Simulation summary

| crystal | system | theory | remark | harmonic wavenumber [cm⁻¹] |
|---|---|---|---|---|
| amorphous SiO2 with 4.1 OH per nm² | band of the twist of CH2 bonded to two C (mixed with the C-C stretch of CH2 bonded to C and N; rock of CH2 bonded to C and N; the lower in wavenumber of 2 such; one mode per cell) at the reacting site after the step O-H* + SiMe3(NC4H8) → O-SiMe2(NC4H8)* + CH4, 1.5 nm² cell | r²SCAN+rVV10 | such values missed their lab check in r2SCAN+rVV10; one small patch, and a learned potential made the glass; the product may have lower forms | 920 |